Calculations on C trapped at a vacancy of N in Ta5N6 [P63/mcm] (C next to 5 Ta and 1 N) with r2SCAN+rVV10 on rescaled r2SCAN geometries (remark: not checked against measurements; the real crystal is probably full of vacancies, unlike this ideal one) yield an E$_b$ of interstitial C to the vacancy (no ZPE, E$_b$ > 0 for attraction) of 5.35 eV and an energy released when the vacancy captures an interstitial C atom (positive if exothermic, with r²SCAN zero-point correction) of 5.36 eV.
Calculations on C trapped at a vacancy of Ti in TiSi2 [Cmcm] (C next to 3 Si and 2 Ti) with r2SCAN+rVV10 on rescaled r2SCAN geometries (remark: not checked against measurements) yield an E$_b$ of interstitial C to the vacancy (no ZPE, E$_b$ > 0 for attraction) of 0.62 eV and an energy released when the vacancy captures an interstitial C atom (positive if exothermic, with r²SCAN zero-point correction) of 0.61 eV.